1. In2GaAlP4 in Cm, #8: r²SCAN (remark: without LO-TO splitting) ω_max(Γ) 425 1/cm
2. SrAu2CuSn in I-4m2: PBEsol (remark: without LO-TO splitting) ω_max(Γ) 152 1/cm
3. SrLuAgSe3 in Cmcm, #63: PET-OMAD-S (machine-learned potential) (remark: without LO-TO splitting) ω_max(Γ) 183 1/cm
4. MgCd2WO6 in R3, at 5 GPa: r²SCAN (remark: without LO-TO splitting) ω_max(Γ) 845 1/cm
5. ZnIn2Se4 in P-42m, #111, under biaxial strain of +2% in the (001) plane, other dimensions fixed: PET-OMat-S (machine-learned potential) (remark: without LO-TO splitting) ω_max(Γ) 194 1/cm
6. Pt2AuAl in P4/mmm, on the lattice of Pt2CuAl: HSE12 (remark: without LO-TO splitting) ω_max(Γ) 258 1/cm
7. PtNO2F6 in Cmmm, #65: rVV10 (remark: without LO-TO splitting) ω_max(Γ) 2312 1/cm
8. Mg3BN3 in P63/m, #176: r²SCAN (remark: without LO-TO splitting) ω_max(Γ) 1003 1/cm